Computed values

HfZr2 (P6/mmm), -1.5% biaxial strain in the (0001) plane
functional: GGA-PBEsol
calculated VBM–CBM gap: 0.0 eV
measured: unstrained HfZr2 (phase not stated): band gap = 0 eV (a metal, no gap)

C2GeN4 (Pn-3m, #224)
functional: DD-r2SCANH
calculated VBM–CBM gap: 7.9 eV

HgMg4Te6Zn (P3m1, #156), fixed Cd4HgZnTe6 cell
functional: B3LYP
calculated VBM–CBM gap: 1.5 eV

Ta2V4AsP5 (Cm)
functional: HSE
calculated VBM–CBM gap: 0.0 eV

K2TlInBr4 (P2/m)
functional: GW (G0W0 from r2SCAN)
calculated VBM–CBM gap: 4.6 eV

Br6CsHgSc (P312, #149), P = 1 GPa
functional: HSE
calculated VBM–CBM gap: 3.2 eV

In3Ru (P4_2/mnm, #136), +2% biaxial (110) strain at constant perpendicular cell length
functional: GGA-PBEsol
calculated VBM–CBM gap: 0.2 eV

Mn2N (P6_3/mmc, #194), P = 6 GPa
functional: r²SCAN
calculated VBM–CBM gap: 0.0 eV

ordered TaGe0.5Si1.5 (Amm2, #38)
functional: MS-PBEl
calculated VBM–CBM gap: 0.0 eV
measured: TaGe0.5Si1.5 (alloy): band gap = 0 eV (metallic, no gap)

CdHgZn2S4 (P-42m)
functional: LDA
calculated VBM–CBM gap: 0.8 eV

ordered Cd0.625Hg0.125Zn0.25Se (P3m1, #156)
functional: DD-PBE0
calculated VBM–CBM gap: 1.1 eV

CsLuS2 (R-3m, #166)
functional: OFR2
calculated VBM–CBM gap: 2.0 eV

CsNaHgS2 (I-4m2)
functional: DD-RSH-CAM
calculated VBM–CBM gap: 2.4 eV

FeZn (Pm-3m, #221)
functional: HSE
calculated VBM–CBM gap: 0.0 eV

As2CsK2MgRb (R3m, #160)
functional: HSE
calculated VBM–CBM gap: 0.9 eV

AlSb (P4_2/mnm, #136), uniaxial strain ε = -1% along [110]
functional: LDA
calculated VBM–CBM gap: 0.7 eV
measured: unstrained AlSb (F-43m): band gap = 1.6 eV (300 K)

BeBr3K (Cmc2_1, #36)
functional: HSE
calculated VBM–CBM gap: 5.4 eV

ordered Hf0.5Zr1.5In (P-3m1, #164)
functional: HSEsol
calculated VBM–CBM gap: 0.0 eV

Al4P5Sc (I-4, #82)
functional: HISS
calculated VBM–CBM gap: 2.8 eV

S4TeZr (P2/m, #10)
functional: HSE06+D3
calculated VBM–CBM gap: 1.5 eV

Pd5SiP (P4/mmm)
functional: BLYP
calculated VBM–CBM gap: 0.0 eV

C4TiV4 (I4/m, #87)
functional: HSE
calculated VBM–CBM gap: 0.0 eV

AlAuCuZn (F-43m, #216)
functional: r2SCAN+rVV10
calculated VBM–CBM gap: 0.0 eV

HfS6Sn2 (R-3, #148), P = 2 GPa
functional: DD-r2SCANH
calculated VBM–CBM gap: 1.5 eV

CdZnO2 (R3m)
functional: GGA-PBEsol
calculated VBM–CBM gap: 0.0 eV

PdPtS4Cl4 (P-1)
functional: HSE06+D3(BJ)
calculated VBM–CBM gap: 0.4 eV

ScTaO4 (C2/c)
functional: HSE
calculated VBM–CBM gap: 5.4 eV

HfZn3Zr2 (P4/mmm, #123)
functional: SOGGA
calculated VBM–CBM gap: 0.0 eV

Sc2ZnO4 (R3m), at 4 GPa
functional: RS-DDH
calculated VBM–CBM gap: 5.2 eV

HfMo3SSe5Te2 (Pm, #6)
functional: rVV10
calculated VBM–CBM gap: 0.0 eV

ordered Ca2Si0.5Ge0.5O4 (F222, #22)
functional: HISS
calculated VBM–CBM gap: 6.6 eV

Ga3NP2 (Imm2, #44), fixed Al3NP2 cell
functional: HSE
calculated VBM–CBM gap: 1.3 eV